1. lanthanum molybdenum oxide La5Mo4O16 in P1, no. 1: r2SCAN+U number of 5d electrons per lanthanum atom in filled states 1.1, DOS-weighted average of E − E_VBM over occupied La 5d states -4.44 eV, number of 4f electrons per lanthanum atom in filled states 0.2, DOS-weighted average of E − E_VBM over occupied La 4f states -3.40 eV, number of 4d electrons per molybdenum atom in filled states 3.7, DOS-weighted average of E − E_VBM over occupied Mo 4d states -4.33 eV
2. iron nickel antimonide FeNiSb6 in C2/m, no. 12: r2SCAN number of 3d electrons per iron atom in filled states 7.2, band center ε_3d − EF of occupied Fe states -1.28 eV, number of 3d electrons per nickel atom in filled states 8.9, band center ε_3d − EF of occupied Ni states -2.51 eV, number of 5s electrons per antimony atom in filled states 1.7, band center ε_5s − EF of occupied Sb states -9.29 eV
3. LuMnSi in Pnma: r2SCAN number of 3p electrons per silicon atom in filled states 3.3, band center ε_3p − EF of occupied Si states -2.89 eV
4. RbGeBr2Cl in P4/mmm, no. 123: r2SCAN+rVV10 number of 4p electrons per rubidium atom in filled states 6.0, DOS-weighted average of E − E_VBM over occupied Rb 4p states -11.87 eV, number of 4s electrons per germanium atom in filled states 1.9, DOS-weighted average of E − E_VBM over occupied Ge 4s states -7.69 eV, number of 4p electrons per germanium atom in filled states 1.7, number of 4p electrons per bromine atom in filled states 5.4
5. intermetallic BaZn2Bi2 in Pnma, no. 62: r2SCAN+rVV10 number of 6p electrons per bismuth atom in filled states 4.6, band center ε_6p − EF of occupied Bi states -2.64 eV
6. Ba2TiSi2O8 in P4bm, no. 100: r2SCAN number of 2p electrons per oxygen atom in filled states 5.1, DOS-weighted average of E − E_VBM over occupied O 2p states -1.98 eV
7. actinium protactinium hafnium sulfide AcPaHfS6 in P-31c, no. 163: r2SCAN+rVV10 number of 6d electrons per actinium atom in filled states 1.5, number of 5f electrons per actinium atom in filled states 0.5, DOS-weighted average of E − E_VBM over occupied Ac 5f states -2.61 eV, number of 6d electrons per protactinium atom in filled states 2.7, number of 5f electrons per protactinium atom in filled states 1.7, DOS-weighted average of E − E_VBM over occupied Pa 5f states -0.97 eV
8. magnesium zinc fluoride MgZn2F6 in P42/mnm, no. 136: r2SCAN number of 3d electrons per zinc atom in filled states 10, DOS-weighted average of E − E_VBM over occupied Zn 3d states -2.74 eV, number of 2p electrons per fluorine atom in filled states 5.8, DOS-weighted average of E − E_VBM over occupied F 2p states -2.67 eV